CaGa₂O₄ (calcium gallate) (Fd-3m) / r2SCAN+U / net spin moment: 0.00 μB per atom
W₂MgLi₂O₈ (P-1) / r²SCAN / net spin moment: 0.00 μB per atom
alpha-cesium lead chloride / HSEsol / net spin moment: 0.00 μB per atom
TcRb₂OF₄ (Cmcm) / r²SCAN / net spin moment: 0.00 μB per atom
Au₂CsP (R-3m) / r2SCAN+rVV10 / net spin moment: 0.00 μB per atom
CsCrCl₃ (cesium chromium trichloride) (C2/c) / r2SCAN+U / net spin moment: 0.00 μB per atom
CuNI (P-3m1) / r2SCAN+D3 / net spin moment: 0.00 μB per atom
RbFeO2 (Ima2) / r2SCAN+U+rVV10 / net spin moment: 0.00 μB per atom
BaLi₄Te₃ (P4/mmm) / HSEsol / net spin moment: 0.00 μB per atom
Pb4MnO5 (P21/m) / r2SCAN+U / net spin moment: 0.00 μB per atom
Ca3N2 (I4/mmm) / r²SCAN / net spin moment: 0.10 μB per atom
AlBO3 (Pbca) / r2SCAN0 / net spin moment: 0.00 μB per atom
LiNdSeS (R3m) / r²SCAN (remark: 4f moments left out) / net spin moment: 0.00 μB per atom
Pt₄LaB₄ (P4₂/n) / r²SCAN / net spin moment: 0.00 μB per atom
Be₂Pt (Cmcm) / r²SCAN / net spin moment: 0.00 μB per atom
InPt₂Zr₂Sb (I-42d) / GGA-PBE / net spin moment: 0.00 μB per atom